According to r²SCAN+rVV10//rev-vdW-DF2, the reaction CN* → C* + N* on Ru(0001) (remark: not checked against measurements) has a reaction energy (each species adsorbed separately) of -1.06 eV.

At the RPBE//rev-vdW-DF2 level, the reaction Al(CH2CHCH2)(CH3)* → Al(CH2CHCH2)* + CH3* on Al/Rh-terminated RhAl(110) (remark: this method puts whole depositions too far uphill) shows a reaction energy (each species adsorbed separately) of 0.31 eV.

According to HSE06-D3(BJ)//r²SCAN+rVV10 with a ωB97M-V cluster correction, the reaction O-SiH2(NEt2)* + H → O-SiH2(NEtCHMe)* + H2 (hydrogen abstraction by a radical; following O-H* + SiH2(NEt2)2 → O-SiH2(NEt2)* + HNEt2; the grafted Si is bonded to one O of the surface) on α-cristobalite SiO2(101) surface with 4.9 single silanol groups/nm² (A_cell = 1.63 nm²) (remark: not checked against measurements) has a reaction energy (from the separated reactants to the separated products) of -0.38 eV, a reaction energy (from the separated reactants to the adsorbed products, before desorption) of -0.43 eV and a desorption energy of the gaseous product of 0.05 eV.

According to r²SCAN+rVV10, the reaction BH3(g) → BH2* + H* (dissociative adsorption) at two bonded surface atoms (bare Si and bare Si) on otherwise H-covered Si(110) (1.25 nm² cell) (remark: not checked against measurements) has a reaction energy (from the separated reactants to the product) of -2.23 eV.